{"compound": "BSiCaOx glass (B:Si:Ca = 52:35:13)", "method": "r2SCAN+rVV10", "remark": "a learned potential made the glass; the cells have voids", "mean Z*_B [e]": 2.21, "mean Z*_Ca [e]": 2.32, "mean Z*_O [e]": -1.60, "mean Z*_Si [e]": 3.22}
{"compound": "TaHfSiOx glass (Ta:Hf:Si = 48:40:12)", "method": "r2SCAN+rVV10", "remark": "a learned potential made the glass", "mean Z*_Hf [e]": 5.05, "mean Z*_O [e]": -2.32, "mean Z*_Si [e]": 3.85, "mean Z*_Ta [e]": 5.68}
{"compound": "TaAlHfSiOx glass (Ta:Al:Hf:Si = 44:36:13:7)", "method": "r2SCAN+rVV10", "remark": "a learned potential made the glass", "mean Z*_Al [e]": 3.09, "mean Z*_Hf [e]": 4.97, "mean Z*_O [e]": -2.15, "mean Z*_Si [e]": 3.50, "mean Z*_Ta [e]": 5.44}
{"compound": "HfYTaLaOx glass (Hf:Y:Ta:La = 40:28:27:5)", "method": "r2SCAN+rVV10", "remark": "a learned potential made the glass", "mean Z*_Hf [e]": 4.99, "mean Z*_La [e]": 4.35, "mean Z*_O [e]": -2.46, "mean Z*_Ta [e]": 5.67, "mean Z*_Y [e]": 3.96}
{"compound": "Ge–S glass (46 at.% Ge and 54 at.% S)", "method": "r2SCAN+rVV10", "remark": "a learned potential made the glass", "mean Z*_Ge [e]": 2.18, "mean Z*_S [e]": -1.86}
{"compound": "hafnium silicon titanium oxide glass (Si/(Hf+Si+Ti) = 0.29, Ti/(Hf+Si+Ti) = 0.13)", "method": "r2SCAN+rVV10", "remark": "a learned potential made the glass", "mean Z*_Hf [e]": 4.88, "mean Z*_O [e]": -2.24, "mean Z*_Si [e]": 3.65, "mean Z*_Ti [e]": 4.53}
{"compound": "TaHfOx glass (Ta:Hf = 80:20)", "method": "r2SCAN+rVV10", "remark": "a learned potential made the glass", "mean Z*_Hf [e]": 5.45, "mean Z*_O [e]": -2.46, "mean Z*_Ta [e]": 6.03}
{"compound": "ZrTaTiAlOx glass (Zr:Ta:Ti:Al = 50:19:17:14)", "method": "r2SCAN+rVV10", "remark": "a learned potential made the glass", "mean Z*_Al [e]": 3.20, "mean Z*_O [e]": -2.49, "mean Z*_Ta [e]": 6.19, "mean Z*_Ti [e]": 4.73, "mean Z*_Zr [e]": 5.22}
{"compound": "SiBAlOx glass (Si:B:Al = 62:31:7)", "method": "r2SCAN+rVV10", "remark": "a learned potential made the glass", "mean Z*_Al [e]": 2.63, "mean Z*_B [e]": 2.24, "mean Z*_O [e]": -1.59, "mean Z*_Si [e]": 3.23}
{"compound": "Hf-La-O-N glass (cation ratio Hf:La = 62:38, N/(N+O) = 0.47)", "method": "r2SCAN+rVV10", "remark": "a learned potential made the glass", "mean Z*_Hf [e]": 4.46, "mean Z*_La [e]": 4.23, "mean Z*_N [e]": -3.28, "mean Z*_O [e]": -2.73}
{"compound": "TaNbSiOx glass (Ta:Nb:Si = 54:36:10)", "method": "r2SCAN+rVV10", "remark": "a learned potential made the glass", "mean Z*_Nb [e]": 6.17, "mean Z*_O [e]": -2.44, "mean Z*_Si [e]": 4.00, "mean Z*_Ta [e]": 6.20}
{"compound": "AlHfNbOx glass (Al:Hf:Nb = 70:23:7)", "method": "r2SCAN+rVV10", "remark": "a learned potential made the glass", "mean Z*_Al [e]": 2.92, "mean Z*_Hf [e]": 4.70, "mean Z*_Nb [e]": 5.24, "mean Z*_O [e]": -2.07}